Calculated properties

DFT (PBEsol) predicts that Co$_3$NiPt$_2$ in C2/m, monoclinic has a v$_L$ (polycrystal) of 5.347 km/s, a transverse acoustic velocity v$_T$ in polycrystalline form of 2.883 km/s and a Debye temperature from elastic constants of 416.1 K.
OFR2 predicts that PdSi2 in Pnnm has an enthalpy of formation of -0.2 eV atom⁻¹.